DFT results

With HISS, we obtain for a missing O atom near the interface of Al-doped HfO2/SiO2 on an Si(001) substrate (0.8 Å into the amorphous SiO2 from interface 2, the first interface of SiO2 with HfO2, total charge 0, reaction: Si-Si + a free H atom → Si• + H-Si, or a bridge of H) (remark: one path at one site in one model; may include a change elsewhere in the stack; not checked against measurements) a reactant-state energy relative to the neutral site and a H atom in vacuum of 0.10 eV, a transition-state energy referenced to the bare neutral site and an isolated H atom of 0.15 eV and a product-state energy relative to the neutral site and a H atom in vacuum of -0.80 eV.